Computed values

DFT (PBEsol) predicts that InGa6As5Sb2 [Imm2] (-2% biaxial strain in the (001) plane) has a lowest optical phonon at the zone centre (negative if imaginary) of 28.72 cm⁻¹.